1. ZrTe (P4/nmm), two-dimensional structure, 1-layer-thick film: PET-MAD-S 1.6+D3(BJ) (machine-learned potential) E_f -0.95 eV per atom
2. Ca3In4Ge2 (P31m), neutral vacant In site (VIn) (9-fold site), periodic cell with 27 atoms: hybrid DFT (HSE06) DOS near EF (about ±0.4 eV) 0.293 states/eV per atom
3. Mg2Pt5Au (Pbam), neutral Au-on-Pt antisite defect (AuPt) (site 2 of 3), 32-atom supercell, referenced to the pure elements: PET-OMat-S (machine-learned potential) formation enthalpy 0.14 eV
4. Ta2CuCo3Al3 (Amm2): DFT (r2SCAN) (remark: doubtful: the cell and its end members may not have kept one structure) excess enthalpy over a mechanical mixture of P-62m CuCoAl and P-62m TaCoAl 14.14 meV per atom